RPA@r²SCAN gives NiMo3Al2B4 [Cm] an energy of mixing ΔE_mix (reference states: Ni2AlB2 and Mo2AlB2, both in space group Cmmm) of 67.07 meV/atom. r2SCAN gives NiMoAlB2 [C2/m] (remark: doubtful: the cell and its end members may not have kept one structure) an energy of mixing ΔE_mix (reference states: Ni2AlB2 and Mo2AlB2, both in space group Cmmm) of 152.9 meV/atom.